- SbBrCl3 in #1, neutral bromine vacancy (VBr) (site 1 of 2), 30-atom supercell, elemental reference states: HSE06+D3(BJ) (remark: doubtful: it includes the strain energy of another functional's geometry) formation energy E_f 1.20 eV
- ZrV3C4 in #166: LDA (remark: doubtful: it includes the strain energy of another functional's geometry) formation energy -0.58 eV per atom
- Sn2Si3C2Ge3 in #5, tin-site indium (InSn), 1 out of 6: SCAN+rVV10 (remark: doubtful: it includes the strain energy of another functional's geometry) substitution energy E_sub 0.25 eV
- Cd4SSe3 in #31, selenium-site tellurium (TeSe) (site 1 of 2), 1 out of 12: HSE06 (remark: doubtful: it includes the strain energy of another functional's geometry) substitution energy E_sub 0.44 eV